Simulation summary

Ag2V2O7 in Fdd2 was studied in r²SCAN, where its magnon band width equals 79 meV.

triclinic AgCrOF$_{4}$ in P$\bar{1}$ was studied in r²SCAN, where its magnon band width equals 478 meV, its magnon stiffness equals 1000 meV Å² and its exchange stiffness parameter equals 4.5 pJ/m.

Within r²SCAN, Y3FeAlS7 in P63 is found to have a magnon band width of 37 meV.

Within r²SCAN, Y12Co6Ge in Im-3 is found to have a magnon band width of 339 meV.

BaFe2O4 in Cmc21 was studied in r²SCAN, where its magnon band width equals 170 meV, its highest magnon speed equals 49 km/s and its minimum spin-wave velocity equals 36 km/s.

Within r²SCAN, orthorhombic Zr$_{2}$Co$_{2}$Si in Cmmm is found to have a magnon band width of 838 meV, a highest magnon speed of 160 km/s and a minimum spin-wave velocity of 78 km/s.

tetragonal Mg$_{6}$NiCoO$_{8}$ in P4/mmm was studied in r²SCAN, where its magnon band width equals 120 meV, its highest magnon speed equals 25 km/s and its minimum spin-wave velocity equals 0.91 km/s.

orthorhombic Ti$_{6}$Mn$_{5}$Ir in Immm was studied in r²SCAN, where its magnon band width equals 463 meV.

monoclinic CoIr$_{2}$Te$_{6}$ in C2/m was studied in r²SCAN, where its magnon band width equals 256 meV.

orthorhombic V$_{5}$Ru$_{6}$Pd in Immm was studied in r²SCAN, where its magnon band width equals 442 meV, its magnon stiffness equals 1570 meV Å² and its exchange stiffness parameter equals 6.0 pJ/m.

Within r²SCAN, tetragonal Ti$_{4}$MnFe$_{3}$ in P4/mmm is found to have a magnon band width of 456 meV.

AgCu3V4O12 in Im-3 was studied in r²SCAN, where its magnon band width equals 497 meV.

Within r²SCAN, cubic ZrFe in Pm$\bar{3}$m is found to have a magnon band width of 416 meV and a highest magnon speed of 65 km/s.

tetragonal CaFeRhC$_{2}$ in I$\bar{4}$m2 was studied in r²SCAN, where its magnon band width equals 281 meV, its highest magnon speed equals 99 km/s and its minimum spin-wave velocity equals 34 km/s.

rhombohedral Bi$_{2}$NiAlO$_{6}$ in R3 was studied in r²SCAN, where its magnon band width equals 28 meV.

Within r²SCAN, cubic SrY$_{12}$Co$_{6}$ in Im$\bar{3}$ is found to have a magnon band width of 353 meV.

Within r²SCAN, orthorhombic Hf$_{2}$TiIn$_{3}$ in Cmmm is found to have a magnon band width of 299 meV, a highest magnon speed of 100 km/s and a minimum spin-wave velocity of 84 km/s.

Within r²SCAN, tetragonal VNi$_{9}$Ga$_{2}$ in P4/mmm is found to have a magnon band width of 311 meV, a magnon stiffness of 386 meV Å² and an exchange stiffness parameter of 1.0 pJ/m.

Within r²SCAN, tetragonal Ti$_{3}$Fe$_{2}$Ga in P4/mmm is found to have a magnon band width of 511 meV.

Within r²SCAN, tetragonal Sc$_{2}$Mg$_{2}$Fe in I4/mmm is found to have a magnon band width of 691 meV, a highest magnon speed of 42 km/s and a minimum spin-wave velocity of 31 km/s.

Within r²SCAN, Zr5Fe6Al in Immm is found to have a magnon band width of 803 meV, a magnon stiffness of 939 meV Å² and an exchange stiffness parameter of 15 pJ/m.

cubic Sc$_{12}$Co$_{6}$Sb in Im$\bar{3}$ was studied in r²SCAN, where its magnon band width equals 272 meV.

tetragonal Ti$_{2}$MoFe in P4/mmm was studied in r²SCAN, where its magnon band width equals 503 meV and its minimum spin-wave velocity equals 13 km/s.

Within r²SCAN, tetragonal Ti$_{5}$Fe$_{4}$Cu in P4/mmm is found to have a magnon band width of 444 meV.

Within r²SCAN, orthorhombic Zr$_{2}$CoIr in Amm2 is found to have a magnon band width of 357 meV and a highest magnon speed of 59 km/s.

monoclinic Cu$_{2}$Pd$_{3}$O$_{8}$ in C2/m was studied in r²SCAN, where its magnon band width equals 107 meV and its highest magnon speed equals 44 km/s.

Within r²SCAN, Ti5WMn6 in Cmmm is found to have a magnon band width of 407 meV.

tetragonal Sc$_{4}$Co$_{3}$Cu in P4/mmm was studied in r²SCAN, where its magnon band width equals 585 meV.

tetragonal Zr$_{2}$FeAg in P4/mmm was studied in r²SCAN, where its magnon band width equals 394 meV.

ScTiFe2 in P4/mmm was studied in r²SCAN, where its magnon band width equals 1280 meV, its magnon stiffness equals 1400 meV Å² and its exchange stiffness parameter equals 22 pJ/m.

Within r²SCAN, tetragonal Ti$_{4}$Mn$_{3}$Au in P4/mmm is found to have a magnon band width of 521 meV, a magnon stiffness of 1570 meV Å² and an exchange stiffness parameter of 8.7 pJ/m.

Within r²SCAN, orthorhombic Sr$_{5}$MnFe$_{4}$O$_{10}$ in Fmmm is found to have a magnon band width of 82 meV.